Simulation summary

[r²SCAN] Na2Al2Si3O10·2H2O (Fdd2): rms displacement at 298 K (Na, a) = 0.121 Å, rms displacement at 298 K (Na, b) = 0.121 Å, rms displacement at 298 K (Na, c) = 0.130 Å, rms displacement at 298 K (Al, a) = 0.080 Å, rms displacement at 298 K (Al, b) = 0.071 Å, rms displacement at 298 K (Al, c) = 0.081 Å
[r²SCAN] V3PN (Cmcm): rms displacement at 298 K (V, a) = 0.065 Å, rms displacement at 298 K (V, b) = 0.074 Å, rms displacement at 298 K (V, c) = 0.058 Å, rms displacement at 298 K (P, a) = 0.057 Å, rms displacement at 298 K (P, b) = 0.068 Å, rms displacement at 298 K (P, c) = 0.062 Å
[r²SCAN+U+rVV10] MoCs2BrCl5 (I4mm): rms displacement at 298 K (Cs, c) = 0.166 Å, rms displacement at 298 K (Cs, perpendicular to c) = 0.156 Å, rms displacement at 298 K (Mo, c) = 0.126 Å, rms displacement at 298 K (Mo, perpendicular to c) = 0.134 Å, rms displacement at 298 K (Br, c) = 0.129 Å, rms displacement at 298 K (Br, perpendicular to c) = 0.151 Å
[r²SCAN] Bi2PtFeZr2 (I-42d): rms displacement at 298 K (Zr, c) = 0.070 Å, rms displacement at 298 K (Zr, perpendicular to c) = 0.070 Å, rms displacement at 298 K (Fe, c) = 0.070 Å, rms displacement at 298 K (Fe, perpendicular to c) = 0.071 Å, rms displacement at 298 K (Pt, c) = 0.069 Å, rms displacement at 298 K (Pt, perpendicular to c) = 0.068 Å
[r²SCAN+U] FeCaTeO6 (P-31c) (remark: Force constants that were fitted to randomly displaced supercells do give a clearly imaginary mode, which these waves may have missed): rms displacement at 298 K (O, c) = 0.092 Å, rms displacement at 298 K (O, perpendicular to c) = 0.085 Å
[r²SCAN] CaAg (Cmcm): rms displacement at 298 K (Ca, a) = 0.123 Å, rms displacement at 298 K (Ca, b) = 0.120 Å, rms displacement at 298 K (Ca, c) = 0.128 Å, rms displacement at 298 K (Ag, a) = 0.147 Å, rms displacement at 298 K (Ag, b) = 0.125 Å, rms displacement at 298 K (Ag, c) = 0.113 Å
[r²SCAN] La2CuInS5 (Cmc21): rms displacement at 298 K (La, a) = 0.075 Å, rms displacement at 298 K (La, b) = 0.086 Å, rms displacement at 298 K (La, c) = 0.095 Å, rms displacement at 298 K (Cu, a) = 0.113 Å, rms displacement at 298 K (Cu, b) = 0.126 Å, rms displacement at 298 K (Cu, c) = 0.109 Å
[r²SCAN] Cr3AlMn2S8 (R-3m): rms displacement at 298 K (Mn, c) = 0.089 Å, rms displacement at 298 K (Mn, perpendicular to c) = 0.089 Å, rms displacement at 298 K (Al, c) = 0.080 Å, rms displacement at 298 K (Al, perpendicular to c) = 0.090 Å, rms displacement at 298 K (Cr, c) = 0.076 Å, rms displacement at 298 K (Cr, perpendicular to c) = 0.076 Å
[r²SCAN+rVV10] Cs6OCl4 (R-3c): rms displacement at 298 K (Cs, c) = 0.166 Å, rms displacement at 298 K (Cs, perpendicular to c) = 0.168 Å, rms displacement at 298 K (O, c) = 0.146 Å, rms displacement at 298 K (O, perpendicular to c) = 0.152 Å, rms displacement at 298 K (Cl, c) = 0.177 Å, rms displacement at 298 K (Cl, perpendicular to c) = 0.190 Å
[r²SCAN+rVV10] RbMnAs (P4/nmm): rms displacement at 298 K (Rb, c) = 0.126 Å, rms displacement at 298 K (Rb, perpendicular to c) = 0.127 Å, rms displacement at 298 K (Mn, c) = 0.108 Å, rms displacement at 298 K (Mn, perpendicular to c) = 0.099 Å, rms displacement at 298 K (As, c) = 0.108 Å, rms displacement at 298 K (As, perpendicular to c) = 0.095 Å
[r²SCAN] BaNiC2 (Amm2): rms displacement at 298 K (Ba, a) = 0.083 Å, rms displacement at 298 K (Ba, b) = 0.085 Å, rms displacement at 298 K (Ba, c) = 0.084 Å, rms displacement at 298 K (Ni, a) = 0.083 Å, rms displacement at 298 K (Ni, b) = 0.069 Å, rms displacement at 298 K (Ni, c) = 0.070 Å
[r²SCAN] kröhnkite-type Na2Cd(SeO4)2·2H2O: rms displacement at 298 K (O, a) = 0.132 Å, rms displacement at 298 K (O, b) = 0.139 Å, rms displacement at 298 K (O, c) = 0.140 Å
[r²SCAN] Al2Ru (I4/mmm): rms displacement at 298 K (Ru, c) = 0.062 Å, rms displacement at 298 K (Ru, perpendicular to c) = 0.048 Å, rms displacement at 298 K (Al, c) = 0.064 Å, rms displacement at 298 K (Al, perpendicular to c) = 0.068 Å
[r²SCAN] HoVO4 (I41/amd): rms displacement at 298 K (Ho, c) = 0.063 Å, rms displacement at 298 K (Ho, perpendicular to c) = 0.069 Å, rms displacement at 298 K (V, c) = 0.058 Å, rms displacement at 298 K (V, perpendicular to c) = 0.069 Å, rms displacement at 298 K (O, c) = 0.085 Å, rms displacement at 298 K (O, perpendicular to c) = 0.098 Å
[r²SCAN] Sr2Ag(BO3)2 (C2/m): rms displacement at 298 K (B, a) = 0.111 Å, rms displacement at 298 K (B, b) = 0.076 Å, rms displacement at 298 K (B, c) = 0.085 Å, rms displacement at 298 K (O, a) = 0.128 Å, rms displacement at 298 K (O, b) = 0.095 Å, rms displacement at 298 K (O, c) = 0.111 Å
[r²SCAN] TaHfO3N (P21): rms displacement at 298 K (O, a) = 0.067 Å, rms displacement at 298 K (O, b) = 0.071 Å, rms displacement at 298 K (O, c) = 0.069 Å, rms displacement at 298 K (N, a) = 0.063 Å, rms displacement at 298 K (N, b) = 0.060 Å, rms displacement at 298 K (N, c) = 0.060 Å
[r²SCAN] CrZnN2 (Pna21): rms displacement at 298 K (Zn, a) = 0.079 Å, rms displacement at 298 K (Zn, b) = 0.078 Å, rms displacement at 298 K (Zn, c) = 0.078 Å, rms displacement at 298 K (Cr, a) = 0.063 Å, rms displacement at 298 K (Cr, b) = 0.064 Å, rms displacement at 298 K (Cr, c) = 0.065 Å
[r²SCAN+rVV10] Ba3YScS6 (R-3c): rms displacement at 298 K (S, c) = 0.088 Å, rms displacement at 298 K (S, perpendicular to c) = 0.098 Å
[r²SCAN+rVV10] CdMgSeS (R3m): rms displacement at 298 K (Mg, c) = 0.129 Å, rms displacement at 298 K (Mg, perpendicular to c) = 0.121 Å, rms displacement at 298 K (Cd, c) = 0.139 Å, rms displacement at 298 K (Cd, perpendicular to c) = 0.145 Å, rms displacement at 298 K (Se, c) = 0.121 Å, rms displacement at 298 K (Se, perpendicular to c) = 0.130 Å
[r²SCAN] γ-BeNa2F4 (Pnma): rms displacement at 298 K (Na, a) = 0.131 Å, rms displacement at 298 K (Na, b) = 0.118 Å, rms displacement at 298 K (Na, c) = 0.121 Å, rms displacement at 298 K (Be, a) = 0.111 Å, rms displacement at 298 K (Be, b) = 0.107 Å, rms displacement at 298 K (Be, c) = 0.094 Å
[r²SCAN] NiCr2B2 (Immm): rms displacement at 298 K (B, a) = 0.060 Å, rms displacement at 298 K (B, b) = 0.063 Å, rms displacement at 298 K (B, c) = 0.076 Å
[r²SCAN] TaSmNaKO5 (P4/nmm): rms displacement at 298 K (Ta, c) = 0.066 Å, rms displacement at 298 K (Ta, perpendicular to c) = 0.068 Å, rms displacement at 298 K (O, c) = 0.111 Å, rms displacement at 298 K (O, perpendicular to c) = 0.091 Å
[r²SCAN] ScLa3S6 (Pnnm): rms displacement at 298 K (La, a) = 0.087 Å, rms displacement at 298 K (La, b) = 0.088 Å, rms displacement at 298 K (La, c) = 0.074 Å, rms displacement at 298 K (Sc, a) = 0.083 Å, rms displacement at 298 K (Sc, b) = 0.090 Å, rms displacement at 298 K (Sc, c) = 0.097 Å
[r²SCAN+rVV10] CaHI (P4/nmm): rms displacement at 298 K (Ca, c) = 0.133 Å, rms displacement at 298 K (Ca, perpendicular to c) = 0.099 Å, rms displacement at 298 K (H, c) = 0.166 Å, rms displacement at 298 K (H, perpendicular to c) = 0.155 Å, rms displacement at 298 K (I, c) = 0.130 Å, rms displacement at 298 K (I, perpendicular to c) = 0.112 Å
[r²SCAN+rVV10] ZrCaK2Se4 (P2/m): rms displacement at 298 K (Zr, a) = 0.092 Å, rms displacement at 298 K (Zr, b) = 0.096 Å, rms displacement at 298 K (Zr, c) = 0.097 Å, rms displacement at 298 K (Se, a) = 0.094 Å, rms displacement at 298 K (Se, b) = 0.094 Å, rms displacement at 298 K (Se, c) = 0.094 Å
[r²SCAN] Sr2SnO(PO4)2 (C2/c): rms displacement at 298 K (Sr, a) = 0.088 Å, rms displacement at 298 K (Sr, b) = 0.084 Å, rms displacement at 298 K (Sr, c) = 0.105 Å, rms displacement at 298 K (Sn, a) = 0.068 Å, rms displacement at 298 K (Sn, b) = 0.064 Å, rms displacement at 298 K (Sn, c) = 0.068 Å
[r²SCAN] FrClF4 (C2/c): rms displacement at 298 K (Fr, a) = 0.204 Å, rms displacement at 298 K (Fr, b) = 0.196 Å, rms displacement at 298 K (Fr, c) = 0.197 Å, rms displacement at 298 K (Cl, a) = 0.198 Å, rms displacement at 298 K (Cl, b) = 0.195 Å, rms displacement at 298 K (Cl, c) = 0.185 Å
[r²SCAN] hocartite (SnFeAg2S4): rms displacement at 298 K (S, c) = 0.118 Å, rms displacement at 298 K (S, perpendicular to c) = 0.125 Å
[r²SCAN] AuMgLaP2 (P3m1): rms displacement at 298 K (P, c) = 0.085 Å, rms displacement at 298 K (P, perpendicular to c) = 0.083 Å
[r²SCAN] MgNdSi2 (I41/amd): rms displacement at 298 K (Nd, c) = 0.074 Å, rms displacement at 298 K (Nd, perpendicular to c) = 0.078 Å, rms displacement at 298 K (Mg, c) = 0.093 Å, rms displacement at 298 K (Mg, perpendicular to c) = 0.097 Å, rms displacement at 298 K (Si, c) = 0.071 Å, rms displacement at 298 K (Si, perpendicular to c) = 0.087 Å
[r²SCAN] Cr5Ge3 (I4/mcm): rms displacement at 298 K (Cr, c) = 0.104 Å, rms displacement at 298 K (Cr, perpendicular to c) = 0.087 Å, rms displacement at 298 K (Ge, c) = 0.090 Å, rms displacement at 298 K (Ge, perpendicular to c) = 0.082 Å
[r²SCAN+U] V2MnTeO7 (P-1): rms displacement at 298 K (Mn, a) = 0.081 Å, rms displacement at 298 K (Mn, b) = 0.091 Å, rms displacement at 298 K (Mn, c) = 0.084 Å, rms displacement at 298 K (V, a) = 0.068 Å, rms displacement at 298 K (V, b) = 0.071 Å, rms displacement at 298 K (V, c) = 0.074 Å